1. α-cristobalite SiO2(101) with a single-silanol density of 4.9 nm⁻², band of the Si-O stretch of OH bonded to Si (mixed with the motion of the slab's own bonds; one mode per cell) at the reacting site after the step O-HfBr3* + H2S → O-HfBr2(SH)* + HBr (earlier: HfBr4 binds at O-H and loses Br as HBr), A_cell = 1.6 nm²: HSE06-D3(BJ) (remark: not checked against measurements; the product may have lower forms) IR intensity per cell with the field normal to the surface 53 km/mol